Calculated properties

ωB97M-V/SMD//B3LYP-D4 predicts that the oxidation of the Si–Ge linkage in the SiGe model compound SiH(GeH3)(OH)–GeH3 with AcOOH in H2O (3 additional explicit water molecules, 1 M etchant, stepwise oxidation) (remark: this method missed its lab check) has a Gibbs free energy of the reactant complex relative to the separated reactants at 25 °C of 14.9 kJ/mol, a free energy of intermediate 1 (adduct) at 25 °C with respect to the separated reactants of 72.7 kJ/mol, a G(INT2, adduct) − G(separated reactants) at 25 °C of 32.0 kJ/mol, a Gibbs energy of the third transition state relative to the separated reactants (Si-O forms, Ge-O forms, Si-Ge breaks and O-O breaks, 25 °C) of 77.6 kJ/mol and a relative free energy of the product complex (PC) at 25 °C, with the sum of the isolated reactants set to zero of -441.7 kJ/mol. DFT-PBEsol gives perovskite SrTiO3 ((001) film clamped to the lattice of LaNiO3, space group I4cm, pseudocubic axes a ≤ b) (remark: the same calculation in r2SCAN+rVV10 missed its lab check; the cell is polar, so this may be a frozen ferroelectric's response; r2SCAN+rVV10 missed a lab check of how strain shifts anatase's soft mode; omits the quantum motion that keeps real SrTiO3 non-polar) a soft-mode frequency along the a axis of 100 cm⁻¹, a b-axis soft-mode frequency of 100 cm⁻¹, an ω_soft (E ∥ c) of 148 cm⁻¹, a relative weight of the soft mode in the phonon part of the permittivity (E ∥ a) of 0.13, a fraction of the b-axis ionic permittivity due to the soft mode of 0.13 and a soft-mode fraction of the ionic dielectric constant along c of 0.35. hybrid DFT (HSE06) predicts that Ge on In's site beside a vacancy of Se in free-standing monolayer InSe (remark: a lower bound, as the guest's own compounds aren't counted; not checked against measurements) has a neutral defect formation energy (In-rich, Ge from diamond-structure Ge) of 2.32 eV and a neutral defect formation energy (Se-rich, Ge from diamond-structure Ge) of 2.32 eV. HSE06-D3//r2SCAN+rVV10 predicts that Pt(MeCp)Me3 adsorbed on AlN(0001), with NH2 on three in four of the top Al atoms and NH3 on the rest (coverage 1.00 per nm², intact) (remark: not checked against measurements; the slab has an unscreened polarization field) has an energy of adsorption, negative when adsorption is favorable of -0.68 eV. PBEsol (partly with r2SCAN force constants) + T-matrix and Boltzmann transport predicts that In(C) in cubic diamond (C) (-1 charge state, 1 × 10²⁰ defects per cm³, excluding phonon scattering by free carriers) (remark: the same calculation in r2SCAN missed its lab check on dopants that give free carriers; from a small supercell, whose images affect the defect strongly) has a lattice thermal conductivity at 300 K with defect scattering from the mass difference only of 532 W/mK and a lattice thermal conductivity at 300 K with defect scattering from force-constant changes only of 870 W/mK. PBEsol + harmonic transition-state theory on rescaled r2SCAN geometries and vibrations gives an added carbon atom in amorphous TiSi (avg. over cells, w/o tunneling) (remark: not checked against measurements; for H in metallic glasses such barriers are mostly above the measured ones; a learned potential made the glass; may be off by several orders of magnitude) a common logarithm of the diffusion coefficient D (m² s⁻¹) at 25 °C of -43.3, a common logarithm of the diffusion coefficient D (m² s⁻¹) at 100 °C of -35.9 and a common logarithm of the diffusion coefficient D (m² s⁻¹) at 400 °C of -22.8. hybrid DFT (HSE06) predicts that O vacancy close to the Ge(001)/GeO2 interface (a-GeO2 side, 0.1 Å from interface 2, site with 2 Ge nearest neighbors) (remark: one site in one model) has a total spin magnetization in charge state -2 of 0.00 Bohr magnetons and a shortest Ge···Ge separation across the vacancy, charge state -2 of 3.55 Å. DFT (r2SCAN) predicts that the Frank partial of vacancy type in SiC (P63mc) (4H polytype, Burgers vector 1/4[0001], line along ⟨11-20⟩, fault plane (0001), lowest core structure found, dipole array with cores 16 Å apart) (remark: not checked against measurements; a split core, whose energy depends on the cell) has a dislocation core energy per unit length (core radius rc = b), average of the C and Si cores of 1.863 eV/Å and a total energy per unit length of dislocation line, E_core + Eel + ESF, C/Si core average of 2.482 eV/Å. hybrid DFT (HSE06) predicts that C(i) in monoclinic Ga2O3 (M_tot = 0 μ_B at q = +2, M_tot = 1 μ_B at q = +1) (remark: one charge is never the lowest (negative U); the host also self-traps holes; from an extrapolated curve; such barriers missed their lab check, and real ones can be far lower) has a nonradiative hole capture barrier in the Marcus approximation, charge state +1 before capture of 0.89 eV. ωB97M-V/SMD//B3LYP-D4 predicts that aqueous-phase germanium–oxygen bond cleavage by H3PO4 in germanium modeled as the GeH(GeH3)2–OH cluster (microsolvated by 3 extra waters, 1 mol/L etchant, associative route) (remark: this method missed its lab check; the change with temperature is unreliable; rough, as its top isn't a saddle) has an activation free energy at 80 °C (largest rise from the reactants or any earlier minimum) of 56.8 kJ/mol, a log10 of the Eyring rate constant per bond (s⁻¹) at 80 °C and 1 M etchant of 4.5, an activation free energy at 160 °C (largest rise from the reactants or any earlier minimum) of 71.5 kJ/mol and a log10 of the Eyring rate constant per bond (s⁻¹) at 160 °C and 1 M etchant of 4.3. HSE06 (relaxed in HSE06) gives an interstitially incorporated N2 molecule in amorphous-phase InGaZnO4 (relative to N2 gas with EF at the conduction band minimum, for a void-adjacent site whose q = 0 configuration is molecular N2 with neither N metal-bound) (remark: a learned potential made the glass; not checked against measurements; without dispersion; one site in one model) an energy of formation for charge state 0 of 1.43 eV. PBEsol + Boltzmann transport with a constant mean free path predicts that hexagonal ReBe2 (No. 194) (DFT-r2SCAN optimised crystal structure) (remark: the same calculation in r2SCAN missed its lab check) has a single-band carrier concentration at 295 K from the absolute value of the mean RH of 9.00 ×10²² cm⁻³ and a μH(295 K) per nm of mean free path of 0.725 cm²/Vs. vdW-DF2 gives SiHMe3 adsorbed on bare Ti(0001) (coverage 0.84 per nm², intact) (remark: the same calculation in r2SCAN+rVV10 missed its lab check; at best metastable, as a reacted form is lower in r2SCAN+rVV10) an energy of adsorption, negative when adsorption is favorable of -0.53 eV. HSE06-D3(BJ)//r2SCAN+rVV10 with a ωB97M-V cluster correction predicts that the etch step (*O)SiF3 + HCOOH(g) → *OH + SiF3(OCHO)(g) (HCOOH breaking the last Si-O back bond; once the site has reacted with 2 HF) on a-SiO2 (4.1 OH/nm²) (reacting Si initially has nearest neighbors F at 1.56, 1.57 and 1.57 Å and O at 1.60 Å and loses its bond to the one at 1.60 Å, 1.45 nm² cell) (remark: r2SCAN+rVV10 missed its lab check on barriers; a higher saddle may lie on the way; one patch of a glass that a learned potential made; one site of one small amorphous model; the saddle covers only a later part of the step; the saddle covers only part of the step; the surface is metastable, as it has a lower form) has a reverse barrier from the adsorbed products of 0.12 eV. ωB97M-V//PBE0-D3(BJ) predicts that the gas-phase reaction Fe(acnac)3 → Fe(acnac)2 + acnac (acnac: 4-methylamino-3-penten-2-onato) (remark: not checked against measurements; the functionals disagree widely; a ground state's spin is unsure) has a BDE_298 of 188.0 kJ/mol, a reaction Gibbs energy, ΔrG, at T = 298 K and p = 1 bar of 104 kJ/mol, a reaction Gibbs energy, ΔrG, at T = 500 K and p = 1 bar of 49 kJ/mol and a reaction Gibbs energy, ΔrG, at T = 700 K and p = 1 bar of -5 kJ/mol. optB88-vdW//rev-vdW-DF2 predicts that *SiH3F → *SiH2F + *H on t-MoSi2(112) (tetragonal phase, Si-terminated) (remark: not checked against measurements) has a ΔE of reaction with adsorbates at infinite separation of -1.02 eV.